Computed values

## HF-loaded (6.1 per nm²) GaN(10$\bar{1}$0) with one NH$_{2}$ bound to each top Ga and one H bound to each top N, surface area of 0.99 nm² per cell
r2SCAN+rVV10 results
remark: from a provisional projection
mean ICOHP of the intact back bonds to N before the modification (surface Ga bonded to 2 F of the added atoms): -5.46 eV
mean ICOHP of the intact back bonds to N after the modification (surface Ga bonded to 2 F of the added atoms): -5.06 eV